{"formula": "In2BNSb2", "sg": "Cm, no. 8", "xc": "AM05", "density of states within about 0.2 eV of the Fermi energy [states/eV per atom]": 0.184}
{"formula": "NiRe2O8", "sg": "P-3m1", "case": "+1% biaxial strain in the (0001) plane", "xc": "r2SCAN+rVV10", "remark": "without LO-TO splitting", "top zone-centre optical mode [cm^-1]": 1037}
{"formula": "ThCs2BrCl4I", "sg": "I4mm, no. 107", "xc": "HSE06 hybrid DFT", "computed Eg [eV]": 5.11}
{"formula": "ordered Mg0.5Zn0.5Zr2", "sg": "P4/mmm, no. 123", "xc": "LDA (VWN)", "density of states within about 0.2 eV of the Fermi energy [states/eV per atom]": 1.032}